DFT results

transition-state theory on HSE06-D3(BJ)//r2SCAN+rVV10 predicts that the reaction [C5H7O2]* + MoOF4 → F* + [C5H7O2]MoOF3 at a full inhibitor layer of acetylacetone (enol) (bound by Hacac + NH2* → C5H7O2* + NH3; 3.4 per nm²), less one molecule per cell, on NH₂/NH-terminated amorphous Si₃N₄ (4.3 NH₂/nm², 4.3 NH/nm²) (1.16 nm² cell, gas at 10 Pa) (remark: not checked against measurements; an unconfirmed saddle; its edge-sharing tetrahedra may be unusually reactive; one patch of a glass that a learned potential made; the slab has a lower form; with estimated vibrations) has a log10 of the rate constant of the reaction from the adsorbed state in s⁻¹ (400 °C) of -5.6.
transition-state theory on HSE06-D3(BJ)//r2SCAN+rVV10 gives the reaction AlMe3 → AlMe2* + Me* (AlMe3 = trimethylaluminium) on Cu₂O(100) with a bridging OH density of 5.6 nm⁻², as a model of the native oxide on Cu (1.43 nm² cell, gas at 10 Pa) (remark: r2SCAN+rVV10 missed its lab check on sticking probabilities; the saddle covers only part of the step; with estimated vibrations) a log10 of the rate constant of the reaction from the adsorbed state in s⁻¹ (250 °C) of -1.1.